{"formula": "orthorhombic Al12NbTa2Ti", "sg": "Pmmm, no. 47", "case": "zirconium replacing tantalum, site fraction 1/4", "xc": "PBEsol", "density of states N(E) averaged over approximately E_F ± 0.4 eV [states/eV per atom]": 0.279}
{"formula": "Hf3NbN4", "sg": "Pm-3m", "xc": "RPBE", "density of states N(E) averaged over approximately E_F ± 0.4 eV [states/eV per atom]": 0.409}
{"formula": "triclinic NbTaVC3", "sg": "P-1, no. 2", "case": "neutral carbon vacancy defect (next to 2 Nb, 1 Ta and 3 V), supercell size: 24 atoms", "xc": "PBEsol", "density of states N(E) averaged over approximately E_F ± 0.4 eV [states/eV per atom]": 0.410}
{"formula": "trigonal AlIr", "sg": "P3m1, no. 156", "case": "neutral carbon interstitial defect, 32-atom supercell at -3% (0001) epitaxial strain", "xc": "r²SCAN", "density of states N(E) averaged over approximately E_F ± 0.4 eV [states/eV per atom]": 0.429}
{"formula": "cubic BiNb6Sb", "sg": "Pm-3, no. 200", "xc": "PW91", "density of states N(E) averaged over approximately E_F ± 0.4 eV [states/eV per atom]": 0.605, "E_mix (ref. Nb3Sb and Nb3Bi, both Pm-3n) [meV per atom]": 3.170}
{"formula": "hexagonal BiMn", "sg": "P63/mmc, no. 194", "case": "antimony replacing bismuth, 25% Sb-doped", "xc": "LDA", "remark": "doubtful", "density of states N(E) averaged over approximately E_F ± 0.4 eV [states/eV per atom]": 0.992, "spin polarization near the Fermi level [%]": -35.34}
{"formula": "hexagonal SnSiGe2", "sg": "P63mc, no. 186", "case": "niobium replacing tin, 25% Nb-doped, at a (0001) biaxial strain of +0.8% (ordered structure's axes)", "xc": "rev-vdW-DF2", "density of states N(E) averaged over approximately E_F ± 0.4 eV [states/eV per atom]": 0.271}
{"formula": "orthorhombic VNbN2", "sg": "Pmm2, no. 25", "xc": "optB88-vdW", "remark": "doubtful: the average over energy may be far from the value at the Fermi level itself, and can even change the other way", "density of states N(E) averaged over approximately E_F ± 0.4 eV [states/eV per atom]": 0.197}
{"formula": "trigonal MoTiWS6", "sg": "P3m1, no. 156", "case": "neutral tungsten vacancy defect, supercell size: 36 atoms", "xc": "rev-vdW-DF2", "density of states N(E) averaged over approximately E_F ± 0.4 eV [states/eV per atom]": 0.404}
{"formula": "4Hb-TaSe2", "sg": "P63/mmc, no. 194", "xc": "optB88-vdW", "density of states N(E) averaged over approximately E_F ± 0.4 eV [states/eV per atom]": 0.566}
{"formula": "hexagonal TiSrTe3", "sg": "P63/mmc, no. 194", "xc": "LAK", "density of states N(E) averaged over approximately E_F ± 0.4 eV [states/eV per atom]": 0.395}
{"formula": "CsCl-type CuY", "case": "lanthanum replacing yttrium, 3.7% La-doped", "xc": "PBEsol", "density of states N(E) averaged over approximately E_F ± 0.4 eV [states/eV per atom]": 0.685}
{"formula": "cubic SnNi4Lu", "sg": "F-43m, no. 216", "xc": "LAK", "density of states N(E) averaged over approximately E_F ± 0.4 eV [states/eV per atom]": 0.854}
{"formula": "CoNiCu4", "sg": "R-3m", "xc": "PBEsol", "density of states N(E) averaged over approximately E_F ± 0.4 eV [states/eV per atom]": 1.040, "spin polarization near the Fermi level [%]": -46.16, "maximum local spin moment [Bohr magnetons]": 1.418}
{"formula": "TiNbN2", "sg": "P4/mmm", "xc": "r²SCAN", "density of states N(E) averaged over approximately E_F ± 0.4 eV [states/eV per atom]": 0.450}
{"formula": "hexagonal TaWTe4", "sg": "P-6m2, no. 187", "case": "scandium replacing tungsten, 11.1% Sc-doped", "xc": "LAK", "density of states N(E) averaged over approximately E_F ± 0.4 eV [states/eV per atom]": 0.422}
{"formula": "tetragonal Ti2HfN3", "sg": "I4/mmm, no. 139", "case": "zirconium replacing hafnium, site fraction 1/5", "xc": "PBE", "density of states N(E) averaged over approximately E_F ± 0.4 eV [states/eV per atom]": 0.381}
{"formula": "Ti3ZrTe4P2", "case": "nanosheet", "xc": "LDA", "density of states N(E) averaged over approximately E_F ± 0.4 eV [states/eV per atom]": 0.462}
{"formula": "rhombohedral ZrTiCN", "sg": "R3m, no. 160", "case": "neutral nitrogen-on-carbon antisite, supercell size: 28 atoms", "xc": "r²SCAN", "density of states N(E) averaged over approximately E_F ± 0.4 eV [states/eV per atom]": 0.297}
{"formula": "monoclinic MoNbTiSi6", "sg": "P2, no. 3", "case": "neutral niobium vacancy defect, supercell size: 36 atoms", "xc": "PBEsol", "density of states N(E) averaged over approximately E_F ± 0.4 eV [states/eV per atom]": 0.344}
{"formula": "tetragonal Cd6HfCa", "sg": "P4/mmm, no. 123", "xc": "PBEsol", "density of states N(E) averaged over approximately E_F ± 0.4 eV [states/eV per atom]": 0.599}
{"formula": "IrPt3Si4", "sg": "Pm", "xc": "r²SCAN", "density of states N(E) averaged over approximately E_F ± 0.4 eV [states/eV per atom]": 0.212}
{"formula": "trigonal Mo3TiC2Si2", "sg": "P3m1, no. 156", "xc": "LDA", "density of states N(E) averaged over approximately E_F ± 0.4 eV [states/eV per atom]": 0.543}
{"formula": "LiPdAl2", "sg": "Fm-3m", "case": "Mn substituting for Li, 1 in 8", "xc": "BLYP", "density of states N(E) averaged over approximately E_F ± 0.4 eV [states/eV per atom]": 0.292}
{"formula": "tetragonal BiIn2P", "sg": "P4mm, no. 99", "xc": "r2SCAN+D3(BJ)", "density of states N(E) averaged over approximately E_F ± 0.4 eV [states/eV per atom]": 0.253}
{"formula": "orthorhombic Nb2Ta2AsP3", "sg": "Pmm2, no. 25", "xc": "LAK", "density of states N(E) averaged over approximately E_F ± 0.4 eV [states/eV per atom]": 0.177}
{"formula": "cubic Pd3NaO4", "sg": "Pm-3n, no. 223", "xc": "WC", "remark": "doubtful", "density of states N(E) averaged over approximately E_F ± 0.4 eV [states/eV per atom]": 0.493}
{"formula": "monoclinic Al7GaAs8", "sg": "C2/m, no. 12", "xc": "PBE", "density of states N(E) averaged over approximately E_F ± 0.4 eV [states/eV per atom]": 0.254}
{"formula": "shandite-type Sn2Ni3S2", "case": "titanium replacing tin (8-fold site), site fraction 1/8", "xc": "PBEsol", "density of states N(E) averaged over approximately E_F ± 0.4 eV [states/eV per atom]": 0.569}
{"formula": "monoclinic PtTiSe2Te2", "sg": "Pm, no. 6", "xc": "r2SCAN+rVV10", "density of states N(E) averaged over approximately E_F ± 0.4 eV [states/eV per atom]": 0.259}
{"formula": "Ta3Ni2Si", "sg": "Fd-3m", "case": "neutral Si vacancy, 24-atom cell", "xc": "PBEsol", "density of states N(E) averaged over approximately E_F ± 0.4 eV [states/eV per atom]": 0.872}
{"formula": "cubic SnCuMg", "sg": "F-43m, no. 216", "xc": "AM05", "density of states N(E) averaged over approximately E_F ± 0.4 eV [states/eV per atom]": 0.326}